Simulation summary

When an isolated sheet of WSSe (double layer, 180° relative rotation, S facing a hollow of the other layer) is calculated with LDA (remark: doubtful), the E_vac − E_CBM is 3.55 eV.
When a sheet of InTe is calculated with HSE06, the E_vac − E_CBM is 3.61 eV.
When an isolated sheet of SnS2 is calculated with LDA, the E_vac − E_CBM is 5.38 eV.
We ran r2SCAN+D3(BJ) on an isolated sheet of GeSSe (bilayer, 180° twist, S on top of Se) (remark: doubtful: the smearing may have much effect on the result) and found that its E_vac − E_CBM is 5.67 eV.
We ran HSE06 on a sheet of HgGeSe2 (remark: doubtful) and found that its E_vac − E_CBM is 5.35 eV.
When a sheet of MoSeTe (two layers, turned 180°, Te over a hollow) is calculated with r2SCAN (remark: doubtful), the E_vac − E_CBM is 4.97 eV.
When an isolated sheet of WSe2 (180°-twisted bilayer, Se-on-Se stacking) is calculated with HSE06@PBE, the E_vac − E_CBM is 3.30 eV.
When an isolated sheet of GaTe (parallel-stacked bilayer, Te on top of Te) is calculated with LDA, the E_vac − E_CBM is 4.27 eV.